Crystal & Symmetry & Case & Theory & Theoretical band gap E_g [eV] \\
\hline
(100)-oriented YAgS2 surface & C2, #5 & film 10.0 angstroms in thickness & HSE06 & 2.95 \\